Computed values

When Al6 Sc2 Zr1 [No. 191] is calculated with optB86b-vdW, the DOS within ~0.2 eV of E_F is 0.337 states/eV per atom.
We ran DFT (r2SCAN) on a (001)-oriented tetragonal yttrium dicarbide surface [No. 139] (6.1 Å thin film) and found that its DOS within ~0.2 eV of E_F is 0.281 states/eV per atom.
When a (110)-oriented Au2 In1 Sb1 surface [No. 123] (11.2 Å thin film) is calculated with PBEsol+D3(BJ), the DOS within ~0.2 eV of E_F is 0.410 states/eV per atom.
When a (001)-oriented Al2 Au8 Zn1 surface [No. 2] (13.2 Å thin film) is calculated with DFT (r2SCAN), the DOS within ~0.2 eV of E_F is 0.279 states/eV per atom.